DFT results

Formula; Space group; Theory; DOS within ~0.4 eV of EF [states/eV per atom]
MoCuAl; #129; DFT-HSE06; 0.268
Ti3Ta2NbMn3Ru3; Cmm2; DFT-r2SCAN; 0.267